DFT results

r²SCAN+rVV10 gives Bi2Po2Te (space group Pnma) a volumetric mass density of 8.71 g/cm³, a decomposition energy (negative if stable) of 71 meV atom⁻¹ and an energy of cohesion of 2.64 eV/atom.